Simulation summary

alpha-Al2O3 in R-3c, Vac(O), charge -1, spin 1/2, about C1 symmetry, nucleus: Al with 5 O at 1.83 to 2.05 Å, 3.61 Å from the atom with the most spin; r2SCAN on HSE06 geometries (remark: this charge is never the stable one; the isotropic part lacks core polarization); a_iso(²⁷Al) 527 MHz; ²⁷Al anisotropic hyperfine constant b (A∥ = a + 2b) 22.8 MHz